Ag2 Pd3 Sn1(010) [Cmmm], 12.3 Å thick layer / DFT-r2SCAN / work function Φ: 4.36 eV
Ca1 Fe1 Ge2 Mn1(100) [I4̄m2], 3.9 Å thick layer / DFT-PBEsol / work function Φ: 3.84 eV
As2 Cu1 Zr6(101̄0) [P6̄2m], 12.8 Å thick layer / optPBE-vdW / work function Φ: 3.82 eV
Co3 Si2(101̄0) [P3̄m1], 9.7 Å thick layer / DFT-HSE06 / work function Φ: 4.53 eV
Ge1 Ni1(001) [P4/nmm], 14.4 Å thick layer / DFT-r2SCAN / work function Φ: 4.75 eV
Sn1 Ti5, (100) thin film, thickness ~8 Å, Nb replacing the outermost Ti atoms / DFT-HSE06 / work function Φ: 4.58 eV
Ni5 Si1(001) [Pmmn], 9.8 Å thick layer / DFT-PBEsol / work function Φ: 4.69 eV
As2 Ba1 Ni1 Ti1(100) [I4̄m2], 8.0 Å thick layer / DFT-r2SCAN / work function Φ: 3.90 eV
Co4 Cu1 Sc5(110) [P4/mmm], 8.7 Å thick layer / DFT-PBEsol / work function Φ: 3.87 eV
Sn2Te2Se [R-3m], sheet, 2 layers / rVV10 / work function Φ: 5.08 eV
La3 Zn2(101) [I4/mmm], 11.0 Å thick layer / r2SCAN+SOC / work function Φ: 3.16 eV
Ga1 Ni2 Y1(101̄0) [P6₃/mmc], 10.6 Å thick layer / DFT-HSE06 / work function Φ: 3.46 eV